formula; experiment; functional; length of lattice vector a [Å]
NaCl-type SrTe; a = 6.65 Å (rock salt); LDA; 6.528